Simulation summary

Compound	Space group	Case	Theory	Remark	Result
amorphous In-Ga oxide (In:Ga = 1:2)	-	In atom (neighbours O at 2.02, 2.08, 2.15, 2.16 and 2.24 Å; nearest metal Ga at 3.35 Å; 3.83 Å from the defect) at an O vacancy (charge +1; the missing O was bonded to 1 In and 2 Ga; nearest metals Ga at 1.5 Å, Ga at 2.1 Å, In at 2.2 Å, Ga at 3.4 Å and Ga at 3.4 Å)	r2SCAN	a learned potential made the glass; this form is never the stable one in HSE06	s-projected atomic spin population (PAW sphere) 0.000 electrons; p component of the local spin magnetization in the PAW sphere -0.001 electrons; d contribution to the atomic spin moment inside the PAW sphere 0.000 electrons
amorphous SiO<sub>2</sub> surface with an OH density of 4.1 nm⁻²	-	reaction RuCpEt(CO)2 → Ru(C5H5)Et(CO)* + CO (RuCpEt(CO)2 = dicarbonyl(cyclopentadienyl)(ethyl)ruthenium), 1.45 nm² cell	r2SCAN+rVV10	one patch of a glass that a learned potential made; the slab has a lower form	d<sub>TS</sub>(Ru–O) of the bond formed in the reaction 2.60 Å; d<sub>TS</sub>(Ru–C) of the bond cleaved in the reaction 2.56 Å; TS imaginary frequency (lower bound) 110 cm^-1
SiMe3(NMe2) adsorbed on bare In0.5Ga0.5As(110)	-	coverage 0.69 per nm², intact	rev-vdW-DF2//r2SCAN+rVV10	the same calculation in r2SCAN+rVV10 missed its lab check; the alloy is an ordered stand-in	ΔE<sub>ads</sub> (negative means binding) -0.90 eV
TiN(111) covered by a complete O layer continuing the N sublattice, with H on one third of the O atoms	-	reaction Mo(cht)(CO)3 → Mo(cht)(CO)2* + CO (Mo(cht)(CO)3 = tricarbonyl(cycloheptatriene)molybdenum), 0.93 nm² cell	r2SCAN+rVV10	not checked against measurements	reaction energy to the adsorbed products, relative to the separated reactants 0.30 eV; ΔE<sub>r</sub> for non-interacting reactants going to non-interacting products 0.62 eV; ΔE<sub>des</sub> (gaseous product) 0.32 eV
amorphous-phase InGaZnO<sub>4</sub>	-	O atom (bonded to 1 In, 2 Ga and 1 Zn; 3.84 Å from the defect) at an O vacancy (charge +2; the missing O was bonded to 1 In, 1 Ga and 1 Zn; nearest metals In at 2.1 Å, Ga at 2.3 Å, Zn at 2.4 Å, In at 3.0 Å and In at 3.4 Å)	LAK on r2SCAN geometries	such values missed their lab check; a learned potential made the glass	¹⁷O quadrupole coupling C_Q (eQV_zz/h) -2.38 MHz
(0001) surface of β-Si<sub>3</sub>N<sub>4</sub> bearing 6.0 NH<sub>2</sub> and 6.0 NH per square nanometer	-	band of the bend of NH bonded to two Si (mixed with the torsion of NH2 bonded to Si; the 4th highest in wavenumber of 4 such; one mode per cell) at the reacting site before the step N-HfCl3* + NH3 → N-HfCl2(NH2)* + HCl (earlier: HfCl4 binds at N-H and loses Cl as HCl), 1.5 nm² cell	PBEsol	not checked against measurements; rough, from few k-points	IR band intensity per simulation cell (sum over both field directions parallel to the surface) 19 km/mol
Mo	Im-3m	Se on Mo's site at the top of the slip by 1/2[1-11] on (110)	RPBE on r2SCAN geometries	not checked against measurements; the reference site may not be converged	ΔE<sub>seg</sub> (site adjacent to the fault plane, nearest position, negative = segregation favored) -1.012 eV
c-CeO<sub>2</sub>(110) (fluorite, Fm-3m, free-standing slab, 8 cation layers)	-	with 1 × (O replaced by 2 Cl) on each face per 42 Å² cell	r2SCAN+rVV10	not checked against measurements	mean cation–anion bond length in cation layer 1 (numbered from the surface, average of the two faces) 2.338 Å; mean cation–anion bond length in cation layer 2 (numbered from the surface, average of the two faces) 2.352 Å; mean cation–anion bond length in cation layer 3 (numbered from the surface, average of the two faces) 2.351 Å; mean cation–anion bond length in cation layer 4 (numbered from the surface, average of the two faces) 2.349 Å
GeAsSe	No. 52	Si in an interstitial position (Si<sub>i</sub>)	r2SCAN+rVV10	-	Bader charge of the Si atom in charge state +4 1.93 e; Bader charge of the Si atom in charge state +2 0.80 e; Bader charge of the Si atom in charge state +1 0.92 e
5-layer stack of GaSe in AbbA BccB CaaC AbbA BccB stacking	-	sites lettered from the bottom, anions in capitals	optB86b-vdW	not checked against measurements	theoretical band gap E<sub>g</sub> 1.03 eV
amorphous In-Zn-O with In:Zn = 1:3	-	In atom (neighbours O at 2.19, 2.19, 2.20, 2.21, 2.29 and 2.30 Å; nearest metal Zn at 2.85 Å; 3.41 Å from the defect) at interstitial H (charge 0; as H on metal; nearest metals Zn at 1.9 Å, Zn at 2.2 Å, Zn at 2.7 Å, Zn at 2.7 Å and Zn at 2.9 Å)	r2SCAN	a learned potential made the glass; this form is never the stable one in HSE06	s-projected atomic spin population (PAW sphere) -0.002 electrons; p component of the local spin magnetization in the PAW sphere -0.001 electrons; d contribution to the atomic spin moment inside the PAW sphere 0.000 electrons
TaO(OH)<sub>3</sub>(H<sub>2</sub>O)<sub>2</sub> + C<sub>5</sub>H<sub>8</sub>O<sub>2</sub> = Ta(C<sub>5</sub>H<sub>7</sub>O<sub>2</sub>)(OH)<sub>4</sub> + 2 H<sub>2</sub>O (aqueous)	-	ligand, in any protonation state: acetylacetonate	r2SCAN-D4/SMD//B3LYP-D4 with 12 explicit outer waters	not checked against measurements, and ωB97M-V/SMD's mean absolute error on binding constants is 1.8 log units	log K at 25 °C 7.3